[HSE] c-BN, tin dopant on a boron site adjacent to a boron vacancy defect, most stable configuration on the diffusion path (remark: not checked against measurements): lowest principal value of the elastic dipole (positive if it expands the crystal) (charge -2, Fermi level at the valence band top) = 19.2 eV, middle principal value of the elastic dipole (positive if it expands the crystal) (charge -2, Fermi level at the valence band top) = 48.0 eV, highest principal value of the elastic dipole (positive if it expands the crystal) (charge -2, Fermi level at the valence band top) = 59.1 eV
[r²SCAN] Si, substitutional gallium impurity adjacent to a substitutional platinum impurity, global-minimum configuration found for each charge state (remark: the spin is unsure): lowest principal value of the elastic dipole (positive if it expands the crystal) (charge -1, Fermi level at the valence band top) = -5.8 eV, middle principal value of the elastic dipole (positive if it expands the crystal) (charge -1, Fermi level at the valence band top) = -3.9 eV, highest principal value of the elastic dipole (positive if it expands the crystal) (charge -1, Fermi level at the valence band top) = 11.8 eV
[HSE] wurtzite AlN (P63mc), C on N's site next to Y on Al's site, in its lowest form at each charge (remark: not checked against measurements): lowest principal value of the elastic dipole (positive if it expands the crystal) (charge 0) = 13.3 eV, middle principal value of the elastic dipole (positive if it expands the crystal) (charge 0) = 24.6 eV, highest principal value of the elastic dipole (positive if it expands the crystal) (charge 0) = 24.6 eV
[HSE] monoclinic ZrO2 (P21/c), C on O's site next to Sr on Zr's site, in its lowest form at each charge (remark: not checked against measurements): lowest principal value of the elastic dipole (positive if it expands the crystal) (charge 0) = 11.7 eV, middle principal value of the elastic dipole (positive if it expands the crystal) (charge 0) = 18.4 eV, highest principal value of the elastic dipole (positive if it expands the crystal) (charge 0) = 21.3 eV
[r²SCAN] HfO4Si (#141), nitrogen dopant on an oxygen site adjacent to an yttrium dopant on a hafnium site, global-minimum configuration found for each charge state (remark: the supercell may bias an open shell's anisotropy; not checked against measurements): lowest principal value of the elastic dipole (positive if it expands the crystal) (charge 0) = 13.7 eV, middle principal value of the elastic dipole (positive if it expands the crystal) (charge 0) = 16.6 eV, highest principal value of the elastic dipole (positive if it expands the crystal) (charge 0) = 19.5 eV
[r²SCAN] wurtzite BeO, hafnium interstitial, most stable configuration on the diffusion path (remark: a rival form or path lies close; not checked against measurements): lowest principal value of the elastic dipole (positive if it expands the crystal) (charge +4, Fermi level at the valence band top) = 30.4 eV, middle principal value of the elastic dipole (positive if it expands the crystal) (charge +4, Fermi level at the valence band top) = 32.8 eV, highest principal value of the elastic dipole (positive if it expands the crystal) (charge +4, Fermi level at the valence band top) = 49.8 eV
[r²SCAN] CaF2 (#225), lanthanum dopant on a calcium site adjacent to a calcium vacancy defect, global-minimum configuration found for each charge state (remark: the supercell may bias an open shell's anisotropy; not checked against measurements): lowest principal value of the elastic dipole (positive if it expands the crystal) (charge 0) = 5.9 eV, middle principal value of the elastic dipole (positive if it expands the crystal) (charge 0) = 8.6 eV, highest principal value of the elastic dipole (positive if it expands the crystal) (charge 0) = 10.4 eV
[r²SCAN] alpha-quartz O2Si, nitrogen dopant on an oxygen site adjacent to a tin dopant on a silicon site, global-minimum configuration found for each charge state (remark: not checked against measurements): lowest principal value of the elastic dipole (positive if it expands the crystal) (charge -1, Fermi level at the valence band top) = 0.1 eV, middle principal value of the elastic dipole (positive if it expands the crystal) (charge -1, Fermi level at the valence band top) = 4.3 eV, highest principal value of the elastic dipole (positive if it expands the crystal) (charge -1, Fermi level at the valence band top) = 8.8 eV
[GGA-PBEsol] zinc-blende ZnS (F-43m), Ga on Zn's site next to a vacancy of Zn, in the lowest form on its migration path (remark: not checked against measurements): lowest principal value of the elastic dipole (positive if it expands the crystal) (charge -1, Fermi level at the valence band top) = -5.2 eV, middle principal value of the elastic dipole (positive if it expands the crystal) (charge -1, Fermi level at the valence band top) = -5.1 eV, highest principal value of the elastic dipole (positive if it expands the crystal) (charge -1, Fermi level at the valence band top) = -4.7 eV
[HSE] α-Al2O3, lanthanum dopant on an aluminum site adjacent to a silicon dopant on an aluminum site, global-minimum configuration found for each charge state (remark: not checked against measurements): lowest principal value of the elastic dipole (positive if it expands the crystal) (charge +1, Fermi level at the valence band top) = 19.3 eV, middle principal value of the elastic dipole (positive if it expands the crystal) (charge +1, Fermi level at the valence band top) = 26.0 eV, highest principal value of the elastic dipole (positive if it expands the crystal) (charge +1, Fermi level at the valence band top) = 26.0 eV
[HSE] hexagonal La2O3, germanium dopant on a lanthanum site adjacent to the oxygen self-interstitial, global-minimum configuration found for each charge state (remark: the pair may not be bound; not checked against measurements): lowest principal value of the elastic dipole (positive if it expands the crystal) (charge +1, Fermi level at the valence band top) = -10.4 eV, middle principal value of the elastic dipole (positive if it expands the crystal) (charge +1, Fermi level at the valence band top) = -4.2 eV, highest principal value of the elastic dipole (positive if it expands the crystal) (charge +1, Fermi level at the valence band top) = 6.2 eV
[HSE] diamond (C), substitutional oxygen impurity adjacent to a substitutional tin impurity, global-minimum configuration found for each charge state: lowest principal value of the elastic dipole (positive if it expands the crystal) (charge 0) = 24.9 eV, middle principal value of the elastic dipole (positive if it expands the crystal) (charge 0) = 49.6 eV, highest principal value of the elastic dipole (positive if it expands the crystal) (charge 0) = 81.2 eV
[HSE] 4H-SiC (P63mc), Cl on C's site next to a vacancy of Si, in its lowest form at each charge (remark: the spin is unsure; not checked against measurements): lowest principal value of the elastic dipole (positive if it expands the crystal) (charge +1, Fermi level at the valence band top) = 8.0 eV, middle principal value of the elastic dipole (positive if it expands the crystal) (charge +1, Fermi level at the valence band top) = 11.4 eV, highest principal value of the elastic dipole (positive if it expands the crystal) (charge +1, Fermi level at the valence band top) = 13.2 eV
[DD-r2SCAN] cubic O3Y2, calcium dopant on an yttrium site adjacent to a calcium dopant on an yttrium site, global-minimum configuration found for each charge state (remark: not checked against measurements): lowest principal value of the elastic dipole (positive if it expands the crystal) (charge 0) = 0.2 eV, middle principal value of the elastic dipole (positive if it expands the crystal) (charge 0) = 9.1 eV, highest principal value of the elastic dipole (positive if it expands the crystal) (charge 0) = 11.4 eV
[r²SCAN] monoclinic HfO2 (#14), lanthanum dopant on a hafnium site adjacent to a tantalum dopant on a hafnium site, global-minimum configuration found for each charge state (remark: not checked against measurements): lowest principal value of the elastic dipole (positive if it expands the crystal) (charge 0) = 8.0 eV, middle principal value of the elastic dipole (positive if it expands the crystal) (charge 0) = 15.8 eV, highest principal value of the elastic dipole (positive if it expands the crystal) (charge 0) = 19.3 eV
[DD-r2SCAN] GaN, calcium dopant on a gallium site adjacent to a tin dopant on a gallium site, global-minimum configuration found for each charge state (remark: not checked against measurements): lowest principal value of the elastic dipole (positive if it expands the crystal) (charge +1, Fermi level at the valence band top) = 17.2 eV, middle principal value of the elastic dipole (positive if it expands the crystal) (charge +1, Fermi level at the valence band top) = 25.5 eV, highest principal value of the elastic dipole (positive if it expands the crystal) (charge +1, Fermi level at the valence band top) = 26.0 eV
[HSE] CuAu-I ordered InGaAs2 (P-4m2), interstitial Ca, an ordered alloy, in the lowest form on its migration path (remark: a rival form or path lies close; not checked against measurements): lowest principal value of the elastic dipole (positive if it expands the crystal) (charge +2, Fermi level at the valence band top) = 7.1 eV, middle principal value of the elastic dipole (positive if it expands the crystal) (charge +2, Fermi level at the valence band top) = 11.7 eV, highest principal value of the elastic dipole (positive if it expands the crystal) (charge +2, Fermi level at the valence band top) = 13.5 eV
[r²SCAN] sinoite (N2OSi2), aluminum dopant on a silicon site adjacent to an oxygen vacancy defect, global-minimum configuration found for each charge state (remark: not checked against measurements): lowest principal value of the elastic dipole (positive if it expands the crystal) (charge +1, Fermi level at the valence band top) = -1.5 eV, middle principal value of the elastic dipole (positive if it expands the crystal) (charge +1, Fermi level at the valence band top) = 9.2 eV, highest principal value of the elastic dipole (positive if it expands the crystal) (charge +1, Fermi level at the valence band top) = 10.8 eV
[DD-r2SCAN] AsGa, copper dopant on a gallium site adjacent to a nitrogen dopant on an arsenic site, global-minimum configuration found for each charge state: lowest principal value of the elastic dipole (positive if it expands the crystal) (charge -1, Fermi level at the valence band top) = -20.1 eV, middle principal value of the elastic dipole (positive if it expands the crystal) (charge -1, Fermi level at the valence band top) = -14.8 eV, highest principal value of the elastic dipole (positive if it expands the crystal) (charge -1, Fermi level at the valence band top) = -12.1 eV
[HSE] rutile GeO2, sulfur dopant on an oxygen site adjacent to an oxygen vacancy defect, most stable configuration on the diffusion path (remark: a rival form or path lies close; not checked against measurements): lowest principal value of the elastic dipole (positive if it expands the crystal) (charge 0) = 6.4 eV, middle principal value of the elastic dipole (positive if it expands the crystal) (charge 0) = 17.8 eV, highest principal value of the elastic dipole (positive if it expands the crystal) (charge 0) = 19.9 eV
[GGA-PBEsol] Ni, substitutional titanium impurity adjacent to a single vacancy, most stable configuration on the diffusion path (remark: the same calculation in RPBE missed its lab check): lowest principal value of the elastic dipole (positive if it expands the crystal) = -2.8 eV, middle principal value of the elastic dipole (positive if it expands the crystal) = -0.2 eV, highest principal value of the elastic dipole (positive if it expands the crystal) = 0.8 eV
[r²SCAN] Ge, substitutional nitrogen impurity adjacent to a substitutional silicon impurity, global-minimum configuration found for each charge state: lowest principal value of the elastic dipole (positive if it expands the crystal) (charge -1, Fermi level at the valence band top) = -17.1 eV, middle principal value of the elastic dipole (positive if it expands the crystal) (charge -1, Fermi level at the valence band top) = -16.6 eV, highest principal value of the elastic dipole (positive if it expands the crystal) (charge -1, Fermi level at the valence band top) = 2.5 eV
[GGA-PBEsol] wurtzite ZnO (P63mc), Be on Zn's site next to a vacancy of Zn, in the lowest form on its migration path (remark: a rival form or path lies close; not checked against measurements): lowest principal value of the elastic dipole (positive if it expands the crystal) (charge -2, Fermi level at the valence band top) = -12.0 eV, middle principal value of the elastic dipole (positive if it expands the crystal) (charge -2, Fermi level at the valence band top) = -11.6 eV, highest principal value of the elastic dipole (positive if it expands the crystal) (charge -2, Fermi level at the valence band top) = -9.1 eV
[DD-r2SCAN] bixbyite In2O3, carbon dopant on an oxygen site adjacent to a gallium dopant on an indium site, global-minimum configuration found for each charge state (remark: not checked against measurements): lowest principal value of the elastic dipole (positive if it expands the crystal) (charge +2, Fermi level at the valence band top) = 3.0 eV, middle principal value of the elastic dipole (positive if it expands the crystal) (charge +2, Fermi level at the valence band top) = 9.7 eV, highest principal value of the elastic dipole (positive if it expands the crystal) (charge +2, Fermi level at the valence band top) = 20.5 eV
[r²SCAN] zinc-blende InP (F-43m), Be on In's site next to P on In's site, in its lowest form at each charge: lowest principal value of the elastic dipole (positive if it expands the crystal) (charge 0) = -18.6 eV, middle principal value of the elastic dipole (positive if it expands the crystal) (charge 0) = -18.0 eV, highest principal value of the elastic dipole (positive if it expands the crystal) (charge 0) = -9.4 eV
[DD-r2SCAN] ordered Hf0.5Zr0.5O2 (#7), lanthanum dopant on a zirconium site adjacent to a tungsten dopant on a hafnium site, ordered alloy, lowest-energy configuration for each charge state (remark: the supercell may bias an open shell's anisotropy; not checked against measurements): lowest principal value of the elastic dipole (positive if it expands the crystal) (charge 0) = 9.6 eV, middle principal value of the elastic dipole (positive if it expands the crystal) (charge 0) = 12.1 eV, highest principal value of the elastic dipole (positive if it expands the crystal) (charge 0) = 18.2 eV
[r²SCAN] zinc-blende GaP (F-43m), Cd on Ga's site next to Cd on Ga's site, in its lowest form at each charge (remark: the pair may not be bound; not checked against measurements): lowest principal value of the elastic dipole (positive if it expands the crystal) (charge -2, Fermi level at the valence band top) = 9.3 eV, middle principal value of the elastic dipole (positive if it expands the crystal) (charge -2, Fermi level at the valence band top) = 10.1 eV, highest principal value of the elastic dipole (positive if it expands the crystal) (charge -2, Fermi level at the valence band top) = 10.7 eV
[DD-r2SCAN] beta-Ga2O3 (C2/m), Be on Ga's site next to Mg on Ga's site, in its lowest form at each charge (remark: the supercell may bias an open shell's anisotropy; not checked against measurements): lowest principal value of the elastic dipole (positive if it expands the crystal) (charge -1, Fermi level at the valence band top) = -8.1 eV, middle principal value of the elastic dipole (positive if it expands the crystal) (charge -1, Fermi level at the valence band top) = -3.0 eV, highest principal value of the elastic dipole (positive if it expands the crystal) (charge -1, Fermi level at the valence band top) = -0.6 eV